Simulation summary

crystal; space group; functional; result; experiment
Cs2GeSe4; C2/m, No. 12; r²SCAN+rVV10; "conduction-band density-of-states effective mass 2.4 m_0; N_c at 300 K 9.1e+19 per cm³; energy distance from the lowest conduction band to the next 0.10 eV; hole effective mass 0.92 m_0; density of states effective mass of holes 1.8 m_0; valence band effective density of states N_v at 300 K 6e+19 per cm³"; -
TiLiK2P2; Ibam, No. 72; r²SCAN; "conduction-band density-of-states effective mass 3.9 m_0; N_c at 300 K 1.9e+20 per cm³; energy offset of the next same-spin conduction band 0.27 eV; hole effective mass 8.1 m_0; density of states effective mass of holes 11 m_0; valence band effective density of states N_v at 300 K 9.5e+20 per cm³"; -
tetragonal In2S3; -; r²SCAN; "conduction-band density-of-states effective mass 0.19 m_0; N_c at 300 K 2.1e+18 per cm³; energy distance from the lowest conduction band to the next 0.47 eV; hole effective mass 1.6 m_0; density of states effective mass of holes 4.7 m_0; valence band effective density of states N_v at 300 K 2.6e+20 per cm³"; -
FeBi6P2O14F2; C2/c, No. 15; r²SCAN+U; "conduction-band density-of-states effective mass 0.62 m_0; N_c at 300 K 1.2e+19 per cm³; energy offset of the next same-spin conduction band 0.03 eV; density of states effective mass of holes 21 m_0; valence band effective density of states N_v at 300 K 2.4e+21 per cm³; valence-band separation E_v1 − E_v2 within the VBM spin channel 0.00 eV"; -
Ag2Ba2TeSeF2; P4mm, No. 99; r²SCAN; "conduction-band density-of-states effective mass 0.33 m_0; N_c at 300 K 4.9e+18 per cm³; energy distance from the lowest conduction band to the next 0.80 eV; hole effective mass 0.78 m_0; density of states effective mass of holes 2.8 m_0; valence band effective density of states N_v at 300 K 1.2e+20 per cm³"; -
ReK3H6; Fm-3m, No. 225; r²SCAN; "conduction-band density-of-states effective mass 6.1 m_0; N_c at 300 K 3.8e+20 per cm³; energy offset of the next same-spin conduction band 0.00 eV; hole effective mass 6.1 m_0; density of states effective mass of holes 7.0 m_0; valence band effective density of states N_v at 300 K 4.7e+20 per cm³"; -
SrBaGeO4; P2_12_12_1, No. 19; r²SCAN; "conduction-band density-of-states effective mass 0.41 m_0; N_c at 300 K 6.6e+18 per cm³; energy distance from the lowest conduction band to the next 0.95 eV; hole effective mass 5.8 m_0; density of states effective mass of holes 8.5 m_0; valence band effective density of states N_v at 300 K 6.2e+20 per cm³"; -
Ru2O2F3; C2/c, No. 15; r²SCAN; "conduction-band density-of-states effective mass 5.4 m_0; N_c at 300 K 3.2e+20 per cm³; energy offset of the next same-spin conduction band 0.00 eV; hole effective mass 1.6 m_0; density of states effective mass of holes 3.4 m_0; valence band effective density of states N_v at 300 K 1.6e+20 per cm³"; -
Ca3SiO4Cl2; P2_1/c, No. 14; r²SCAN; "conduction-band density-of-states effective mass 0.55 m_0; N_c at 300 K 1e+19 per cm³; energy distance from the lowest conduction band to the next 0.27 eV; hole effective mass 5.5 m_0; density of states effective mass of holes 6.8 m_0; valence band effective density of states N_v at 300 K 4.5e+20 per cm³"; -
AgP3O9; C222_1, No. 20; r²SCAN; "conduction-band density-of-states effective mass 6.3 m_0; N_c at 300 K 3.9e+20 per cm³; energy offset of the next same-spin conduction band 0.00 eV; hole effective mass 1.4 m_0; density of states effective mass of holes 5.3 m_0; valence band effective density of states N_v at 300 K 3e+20 per cm³"; -
CoLi7N4; P4_2/nmc, No. 137; r²SCAN; "conduction-band density-of-states effective mass 8.9 m_0; N_c at 300 K 6.7e+20 per cm³; energy distance from the lowest conduction band to the next 0.00 eV; hole effective mass 1.3 m_0; density of states effective mass of holes 1.6 m_0; valence band effective density of states N_v at 300 K 5.2e+19 per cm³"; -
SnTiZr2O8; P2, No. 3; r²SCAN; "conduction-band density-of-states effective mass 5.4 m_0; N_c at 300 K 3.2e+20 per cm³; energy distance from the lowest conduction band to the next 0.46 eV; hole effective mass 3.2 m_0; density of states effective mass of holes 4.5 m_0; valence band effective density of states N_v at 300 K 2.4e+20 per cm³"; -
CdTe; -; r²SCAN+rVV10; "conduction-band density-of-states effective mass 0.094 m_0; N_c at 300 K 7.2e+17 per cm³; energy distance from the lowest conduction band to the next 3.71 eV; hole effective mass 0.57 m_0; density of states effective mass of holes 1.7 m_0; valence band effective density of states N_v at 300 K 5.5e+19 per cm³"; hole mass = 0.63 m_e
C30H22; P-1, No. 2; r²SCAN+rVV10; "conduction-band density-of-states effective mass 11 m_0; N_c at 300 K 9.3e+20 per cm³; energy distance from the lowest conduction band to the next 0.33 eV; hole effective mass 3.4 m_0; density of states effective mass of holes 4.8 m_0; valence band effective density of states N_v at 300 K 2.6e+20 per cm³"; -
C32H26O8; P-1; r²SCAN+rVV10; "conduction-band density-of-states effective mass 6.2 m_0; N_c at 300 K 3.9e+20 per cm³; energy distance from the lowest conduction band to the next 1.23 eV; hole effective mass 11 m_0; density of states effective mass of holes 8.0 m_0; valence band effective density of states N_v at 300 K 5.6e+20 per cm³"; -
SnFeCaF6; P4_2nm, No. 102; r²SCAN+U; "conduction-band density-of-states effective mass 2.7 m_0; N_c at 300 K 1.1e+20 per cm³; energy offset of the next same-spin conduction band 0.00 eV; energy of the opposite-spin conduction band minimum above the CBM 0.02 eV; hole effective mass 17 m_0; density of states effective mass of holes 8.1 m_0"; -